Calculated properties

| Compound | Space group | Case | Theory | Calculated band gap [eV] |
|---|---|---|---|---|
| VTiO4 | Pmma | (100) face, 7.6 Å thick film | DFT-HSE06 | 0.00 |
| InCa3O | P6_3/mmc | (11-20) face, 13.7 Å thick film | HISS | 0.00 |